Calculated properties

According to Stillinger-Weber (force field), ordered Cd0.2Zn0.8Se0.2Te0.8 (space group R3m) (+1.2% biaxial strain in the (10-10) plane) has a lowest zone-centre optic mode frequency (negative when imaginary) of 34.89 1/cm.
At the DFT (r2SCAN) level, SrCd2Ge2 (space group I4/mmm) shows a ρλ product along [001] of 13.99 10⁻¹⁶ Ω m².
At the MACE-MPA-0 (machine-learned potential) level, Ni6BiSb (space group Cmmm) shows a formation energy per atom of 0.01 eV atom⁻¹.
At the DFT (r2SCAN) level, CdInAlO4 (space group Imma) shows a formation energy per atom of -2.16 eV atom⁻¹.
According to DFT (r2SCAN), HfWSi (space group Pnma) has a lattice parameter a of 6.911 angstrom, a cell length b of 3.499 angstrom, a unit-cell edge length c of 8.158 angstrom, a ρ_calc of 13.15 g cm⁻³ and a ⟨dNN⟩ of 2.580 angstrom.
According to DFT (r2SCAN), Cu2SiS2Te (space group Imm2) (at 4 GPa) (remark: doubtful) has a static k value of 10.5.
At the PET-MAD-S 1.6 (machine-learned potential) level, BaAu2SnSe4 (space group I222) shows a bulk modulus B0 of 32 GPa.
At the DFT (r2SCAN) level, Mo2PtNi (space group Pmmm) shows an electronic density of states near the Fermi level (within about 0.2 eV) of 0.819 states/eV per atom, a mean carrier speed at the Fermi energy of 3.648 10⁵ m/s, a direction-averaged Drude plasma frequency of 5.592 eV and an orientation-averaged ρλ product of 8.596 10⁻¹⁶ Ω m².